Calculated properties

Compound  Symmetry  Method  Remark  Energy of mixing ΔE_mix (reference states: PbGe5 and SiGe5, both in space group P21) [meV/atom]
Ge10PbSi  P1  HSEsol  doubtful: it includes the strain energy of another functional's geometry  15.72